[r²SCAN+rVV10 with HSE06 band edges] 1L-arsenene on an Ir(110) electrode (remark: the sheet didn't stay whole; this method failed a lab check: a barrier's change between two contacts, against spectra): electron barrier = 0.958 eV, hole barrier = 1.147 eV
[r²SCAN+rVV10 with HSE06 band edges] TiAl(101) in contact with TiO2-terminated SrTiO₃(001): electron barrier = 0.05 eV
[r²SCAN with HSE06 band edges] Si(001) with a PtSi overlayer, with Al segregation (remark: this method failed its lab check): electron barrier = 0.83 eV, hole barrier = 0.29 eV
[r²SCAN with HSE06 band edges] MoNi4 on SiGe(001) (remark: this method failed its lab check): electron barrier = 0.67 eV, hole barrier = 0.37 eV
[r²SCAN+rVV10 with HSE06 band edges] I41/amd Sn(100) on Pmn21 Te2SO7(110) (remark: this method failed a lab check: a barrier's change between two metals on one substrate): electron barrier = 1.85 eV, hole barrier = 2.98 eV
[r²SCAN with HSE06 band edges] GaAs(001) with a RhIn overlayer (remark: this method failed its lab check): electron barrier = 0.60 eV, hole barrier = 0.62 eV
[r²SCAN with HSE06 band edges] Si(001) with a HfPd₃ overlayer (remark: this method failed its lab check): electron barrier = 0.58 eV, hole barrier = 0.54 eV
[r²SCAN with HSE06 band edges] C49-TiSi2 on Si(110), with segregated Al (remark: this method failed its lab check): electron barrier = 0.55 eV, hole barrier = 0.57 eV